Calculated properties

[B2GP-PLYP-D3(BJ)//ωB97X-D3(BJ)] dissociative electron attachment to gas-phase BF₃(OH₂) producing BF₃⁻ and H₂O (remark: not checked against measurements): 0 K thermochemical threshold energy = 0.87 eV
[ωB97M-V//ωB97X-D3(BJ)] the gas-phase dissociative ionization e⁻ + dmap → (CH3)2NCH2C(O)CH3 + H⁺ + 2 e⁻, parent molecule: 1-dimethylamino-2-propoxyl radical (remark: not checked against measurements): 0 K thermochemical threshold energy = 14.06 eV
[CCSD(T)//ωB97X-D3(BJ)] reaction C₂H₃Cl(g) + e⁻ → CH₂CCl⁺(g) + H⁻(g) + e⁻, parent molecule: chloroethylene (remark: not checked against measurements): 0 K thermochemical threshold energy = 12.08 eV
[B2GP-PLYP-D3(BJ)//ωB97X-D3(BJ)] gas-phase dissociative ionization e⁻ + Si(tBu)F3 → SiF3⁺ + tBu + 2 e⁻ (remark: not checked against measurements): 0 K thermochemical threshold energy = 12.97 eV
[PBE0-D3(BJ)//ωB97X-D3(BJ)] gas-phase dissociative ionization e⁻ + InCl(NMe2)2 → In(NMe2)2 + Cl⁺ + 2 e⁻ (remark: not checked against measurements): 0 K thermochemical threshold energy = 16.91 eV
[ωB97M-V//ωB97X-D3(BJ)] dissociative electron attachment to gas-phase AlH(AsH₃) producing AlH⁻ and AsH₃ (remark: not checked against measurements; the neutral has a lower form): 0 K thermochemical threshold energy = 0.09 eV
[r²SCAN-D4//ωB97X-D3(BJ)] gas-phase dissociative electron attachment e⁻ + Sn(OH)(acac) → Sn(OH) + acac⁻, acac: acetylacetonato (remark: not checked against measurements): 0 K thermochemical threshold energy = 1.18 eV
[CCSD(T)//ωB97X-D3(BJ)] gas-phase ion-pair formation e⁻ + BMe2(OH2) → BMe2⁻ + H2O⁺ + e⁻ (remark: not checked against measurements): 0 K thermochemical threshold energy = 12.57 eV
[ωB97M-V//ωB97X-D3(BJ)] the gas-phase dissociative ionization e⁻ + In(NEtMe)2 → In(NEtMe)⁺ + NEtMe + 2 e⁻ (remark: not checked against measurements): 0 K thermochemical threshold energy = 7.43 eV
[PBE0-D3(BJ)//ωB97X-D3(BJ)] gas-phase dissociative electron attachment e⁻ + SiMe(OEt)2 → SiMe(OEt) + OEt⁻ (remark: not checked against measurements): 0 K thermochemical threshold energy = 1.82 eV
[PBE0-D3(BJ)//ωB97X-D3(BJ)] gas-phase dissociative electron attachment e⁻ + HfCp(OH)3 → HfCp(OH)2 + OH⁻ (remark: not checked against measurements): 0 K thermochemical threshold energy = 3.61 eV
[CCSD(T)//ωB97X-D3(BJ)] dissociative (e,2e) reaction of gas-phase WCl₂Br₂ leading to neutral WCl₂Br and the Br⁺ ion (remark: not checked against measurements): 0 K thermochemical threshold energy = 14.83 eV
[PBE0-D3(BJ)//ωB97X-D3(BJ)] gas-phase dissociative electron attachment e⁻ + Pd(allyl)(OH) → Pd(OH) + allyl⁻ (remark: not checked against measurements): 0 K thermochemical threshold energy = 2.28 eV
[CCSD(T)//ωB97X-D3(BJ)] H-loss channel forming RuH₂⁻ in DEA to gaseous RuH₃ (remark: not checked against measurements): 0 K thermochemical threshold energy = 1.50 eV
[ωB97M-V//ωB97X-D3(BJ)] Cl-loss channel forming PbO⁻ in DEA to gaseous PbOCl (remark: not checked against measurements; unsure, as CCSD(T) disagrees): 0 K thermochemical threshold energy = 1.25 eV
[ωB97M-V//ωB97X-D3(BJ)] gas-phase dissociative ionization e⁻ + AlHMe2 → AlMe2⁺ + H + 2 e⁻ (remark: not checked against measurements): 0 K thermochemical threshold energy = 9.69 eV
[r²SCAN-D4//ωB97X-D3(BJ)] the gas-phase dissociative ionization e⁻ + MoH2Cl3 → MoH2Cl2⁺ (rearranged) + Cl + 2 e⁻ (remark: not checked against measurements; a ground state's spin is unsure): 0 K thermochemical threshold energy = 12.16 eV
[ωB97M-V//ωB97X-D3(BJ)] reaction CF₂ClI(g) + e⁻ → CF₂Cl⁺(g) + I⁻(g) + e⁻ (remark: not checked against measurements): 0 K thermochemical threshold energy = 7.50 eV
[CCSD(T)//ωB97X-D3(BJ)] Br-loss channel forming SiHFI⁻ in DEA to gaseous SiHFBrI (remark: not checked against measurements): 0 K thermochemical threshold energy = 1.59 eV
[CCSD(T)//ωB97X-D3(BJ)] the gas-phase dissociative ionization e⁻ + AlCl2(OSiH3) → AlCl(OSiH3)⁺ + Cl + 2 e⁻ (remark: not checked against measurements): 0 K thermochemical threshold energy = 12.46 eV
[B2GP-PLYP-D3(BJ)//ωB97X-D3(BJ)] the gas-phase dissociative ionization e⁻ + Ti(C5Me5)(OMe)3 → Ti(C5Me5)(OMe)2⁺ + OCH3 + 2 e⁻ (remark: not checked against measurements): 0 K thermochemical threshold energy = 9.52 eV
[PBE0-D3(BJ)//ωB97X-D3(BJ)] gas-phase ion-pair formation e⁻ + AsHMe2 → AsHMe⁺ + CH3⁻ + e⁻ (remark: not checked against measurements): 0 K thermochemical threshold energy = 11.29 eV
[r²SCAN-D4//ωB97X-D3(BJ)] dissociative (e,2e) reaction of gas-phase IF₂ leading to neutral IF and the F⁺ ion (remark: not checked against measurements): 0 K thermochemical threshold energy = 19.92 eV
[PBE0-D3(BJ)//ωB97X-D3(BJ)] gas-phase dissociative electron attachment e⁻ + SiCl4(NHMe2) → SiCl4⁻ + HNMe2 (remark: not checked against measurements): 0 K thermochemical threshold energy = -0.59 eV